Computed values

PaOs3 in Pm-3m / r²SCAN+rVV10 / compression modulus: 286 GPa
AgZnGaS3 in C2221, (201) surface / DFT (r2SCAN) / surface formation energy: 0.50 J m-2
PbBi3O7 (130) in C222_1 / DFT (r2SCAN) (remark: perhaps lowered by a distortion) / surface formation energy: 0.48 J m-2
LiMgPdSb in F-43m / DFT (r2SCAN) / elastic shear modulus: 24 GPa / Young's modulus of elasticity: 64 GPa
UCl4F (130) in I4/m / r²SCAN+rVV10 / surface formation energy: 0.11 J m-2
LaAg2Cd in Fm-3m / DFT (r2SCAN) / ρ: 8.30 g/cm³ / formation energy ΔEcp relative to the most competing phases: 44 meV per atom / cohesive energy Ec: 2.95 eV atom⁻¹ / density of states at the Fermi level: 1.09 per eV per atom
LaScTa2(PO4)4(SO4)2 in P1 / hybrid DFT (HSE06) / volume per atom: 15.0 A^3/atom
Sc3IrO6 in R-3 / r²SCAN, at 300 K / m*_DOS,e: 8.62 m₀ / m*_DOS,h: 8.16 m₀